Computed values

Within r²SCAN+rVV10//rev-vdW-DF2, the (11-22) surface of VSi$_2$ (vanadium disilicide) in No. 180 (outer planes as cut: VSi2/VSi2/VSi/Si at depths of 0.0/0.3/0.6/0.7 Å) (remark: not checked against measurements) is found to have a surface energy of 2.53 J m⁻². Within LDA on r²SCAN+rVV10 geometries, a free-standing (101) film of 8 cation layers cut from polar orthorhombic (Pca21) Hf0.5Zr0.5O2 (polar axis c, Hf and Zr in alternate planes, with 1 × (F⁻ added on the positive face and O replaced by F on the negative face) per 37 Å² cell) (remark: not checked against measurements) is found to have a surface energy (mean of both faces, relative to the crystal and free HF and H2O at 0 K) of 1.20 J m⁻², an E − E$_{ref}$ (ref.: bulk monoclinic P21/c with isolated HF and H$_2$O at 0 K) of 388.8 meV per cation, a parent bulk phase energy with the monoclinic (P21/c) bulk set to zero of 43.3 meV per cation, a ΔE$_{rxn}$ per surface charge pair for bare slab + HF → modified slab + H$_2$O of -3.916 eV and a vacuum level difference between the polar faces (positive minus negative) of -0.49 eV. Within r²SCAN+rVV10, a freestanding rutile-type TiO$_2$ (P42/mnm) nanosheet with (101) faces and a thickness of 6 cation layers (2×1 lateral supercell (A = 50 Å²), top and bottom surfaces each carrying 3 H$_2$O) (remark: this method missed its lab check) is found to have a surface energy (mean of both faces, relative to the crystal and free H2O at 0 K) of 0.05 J m⁻² and a ΔE per adsorbed H$_2$O with respect to the clean film (negative when adsorption is favored) of -1.467 eV. Within one-shot HSE06 on r²SCAN+rVV10 orbitals and geometries, an M-phase (P21/c) HfO$_2$ (111) film with 5 layers of metal ions and vacuum on both sides (bare 1×2 slab) (remark: not checked against measurements) is found to have a surface energy (mean of both faces) of 1.35 J m⁻² and a ΔE$_{tot}$ w.r.t. the bulk P21/c phase of 409.5 meV per cation. an unsupported (001) nanosheet of 6 cation layers taken from the θ polymorph of Al$_2$O$_3$ (C2/m) (indexed on a 11.8 × 2.9 × 5.6 Å cell, 2×1 cell, with 2 × (O replaced by NH) on each face per 34 Å² cell) was studied in one-shot HSE06 on r²SCAN+rVV10 orbitals and geometries (remark: not checked against measurements), where its surface energy (mean of both faces, relative to the crystal and free NH3 and H2O at 0 K) equals 2.50 J m⁻², its energy relative to the bulk α (corundum, R-3c) phase and free NH3 and H2O at 0 K equals 489.8 meV per cation, its energy of the crystal that it was cut from relative to the bulk α (corundum, R-3c) phase equals 45.1 meV per cation and its reaction energy relative to the bare film per O replaced by NH, with NH$_3$ consumed and H$_2$O released (negative if favorable) equals 0.160 eV. Within LDA on rescaled PBEsol geometries, the (11 -1 1) free surface of Rh (metallic rhodium) in No. 225 (vicinal to (100), no surface reconstruction) (remark: not checked against measurements) is found to have a surface energy of 3.12 J m⁻². Within r²SCAN+rVV10, a freestanding rutile-type GeO$_2$ (P42/mnm) nanosheet with (110) faces and a thickness of 4 cation layers (clean surface) (remark: not checked against measurements) is found to have a surface energy (mean of both faces) of 1.42 J m⁻², an excess energy over the rutile-type (P42/mnm) bulk crystal of 397.5 meV per cation and a magnitude of the vacuum-level offset between the two faces of 0.00 eV. The (11-20) surface of NbSi$_2$ (niobium disilicide) in No. 181 (outer planes as cut: Si2/Nb2Si2/NbSi2/Si2 at depths of 0.0/0.1/1.3/2.4 Å) was studied in r²SCAN+rVV10//rev-vdW-DF2 (remark: not checked against measurements), where its surface energy equals 2.33 J m⁻².